DFT-HSE06 gives the Ga₅P₂AsSb₂ (100) surface (Imm2) (t_film = 8.1 Å) an ionization energy of 5.0 eV.
r2SCAN+rVV10 predicts that the (001) surface of pyrite-type FeTe2 (Pa-3) (15.4 Å film) has an ionization energy of 5.0 eV.
DFT-HSE06 predicts that a neutral O vacancy defect (site 1 of 3) in a sheet of diarsenic trioxide (As₂O₃) (simulation box of 20 atoms) has an ionization energy of 5.9 eV.
DFT-r2SCAN predicts that the BaCu₂Se₂ (112̄0) surface (P3̄m1) (t_film = 4.2 Å) has an ionization energy of 3.4 eV.
rMS-RPBEl gives the In₂SnBr₂I₂ (110) surface (C2/m) (t_film = 12.4 Å) an ionization energy of 5.4 eV.
MS-PBEl gives the SrHOBr (112̄0) surface (P6₃mc) (t_film = 8.3 Å) an ionization energy of 6.1 eV.
LAK predicts that the Pb₄Cd₂Se₅Te (101̄0) surface (P3̄m1) (t_film = 7.4 Å) has an ionization energy of 4.9 eV.
HISS gives the InGa₂Al₂P₅ (010) surface (Cm) (t_film = 3.9 Å) an ionization energy of 6.5 eV.
WC gives the ordered Si₀.₅Ge₀.₅ (100) surface (Pnnm) (slab thickness 11.1 Å, H-passivated) an ionization energy of 4.8 eV.
DFT-PBEsol predicts that the Sc₂InN₃ (010) surface (Pmmn) (t_film = 4.5 Å) has an ionization energy of 3.9 eV.
DFT-PBEsol predicts that the Al₃B₂As₅ (100) surface (Imm2) (t_film = 3.7 Å) has an ionization energy of 5.5 eV.
DFT-HSE06 predicts that the MgCdSSe (010) surface (Pmc2₁) (t_film = 7.2 Å) has an ionization energy of 6.7 eV.
HISS predicts that a substitutional K impurity at the Li site in a sheet of Li₂PdI₆ (1 of 8 replaced) has an ionization energy of 7.1 eV.
PBEsol+D3 gives the Al₂GeTe (110) surface (I4̄2d) (t_film = 10.5 Å) an ionization energy of 4.8 eV.
DFT-HSE06 predicts that the (11-20) surface of KPF6 (R-3) (11.0 Å film) (remark: doubtful) has an ionization energy of 10.8 eV.
MGGAC gives the InAl₄PSb₄ (100) surface (I4̄) (t_film = 4.8 Å) an ionization energy of 5.3 eV.